Computed values

Task: estimate the AM05 result for Au3Ni4 in C2/m (spins alternating (010) planes).
Answer: density of states within about 0.4 eV of the Fermi level 1.987 states/eV per atom and largest spin moment on one atom 0.005 μB

Task: estimate the HSE06 result for BeAg2SnSe4 in I-42m (-1% biaxial strain in the (001) plane).
Answer: calculated smallest direct gap 0.762 eV